DFT results

Crystal	Space group	System	Method	Result
LuCu₂O₄	I4₁/a	-	PBEsol+DMFT	largest local d moment surviving at long times in the paramagnet 0.329 μ_B; highest instantaneous on-site magnetic moment of the d electrons 0.862 μ_B; quasi-particle mass in units of the bare band mass 2.079
K₂HfTaO₆	P4/mmm	-	MACE-MPA-0 (machine-learned potential)	enthalpy of formation -2.76 eV per atom
Cd₆Se₅Te	P3̄m1	-	PET-OMAD-S (machine-learned potential)	enthalpy of formation -0.43 eV per atom
VNi₃	P6₃/mmc	on the lattice of VCu3	HISS	net spin moment 0.70 Bohr magnetons per atom
Hf8Ta	I4/mmm	-	MACE-MPA-0 (machine-learned potential)	enthalpy of formation 0.10 eV per atom
FeCo₂Ni	I4̄m2	-	DFT-PBEsol	C12 192.5 GPa; C13 191.5 GPa; C33 311.6 GPa; C44 159.3 GPa; maximum local spin moment 2.551 μ_B; magneto-crystalline anisotropy energy per atom (positive values indicate an easy axis) 0.035 meV atom⁻¹
HfZr2PdNi3Sb4	Pm	-1.6% biaxial strain in the (001) plane	PBEsol+DMFT	largest local d moment surviving at long times in the paramagnet 0.057 μ_B; highest instantaneous on-site magnetic moment of the d electrons 0.979 μ_B; quasi-particle mass in units of the bare band mass 1.117
C₁₆H₁₁IO	P1	-	DD-PBE0	calculated smallest valence-to-conduction band gap at the same k-point 3.930 eV